At the DFT (r2SCAN) level, hexagonal Th-Hg compound ThHg3 (P63/mmc) shows an E_form of -0.31 eV atom⁻¹.
At the DFT (r2SCAN) level, hexagonal ScHTe (P-6m2) shows a K0 of 80 GPa.
At the DFT (r2SCAN) level, tetragonal ZrSnO4 (zirconium tin oxide) (I41/a) (remark: elastically unstable) shows a second-order elastic constant C11 of 392 GPa, a second-order elastic constant C12 of 148 GPa, a second-order elastic constant C13 of 98.9 GPa, a second-order elastic constant C33 of 288 GPa, a second-order elastic constant C44 of 24.8 GPa and a second-order elastic constant C66 of -89.8 GPa.
At the DFT (r2SCAN) level, monoclinic Sr-Pt-Zn compound Sr2Pt2Zn3 (C2/m) shows a DOS at the Fermi level (SOC included) of 0.40 per eV per atom.